Simulation summary

Formula, Symmetry, System, Functional, Remark, Highest Γ-point phonon frequency [cm-1]
ordered Ta0.5Nb0.5Pt, C2/m, under biaxial strain of +1.6% in the (001) plane, PBEsol, without LO-TO splitting, 213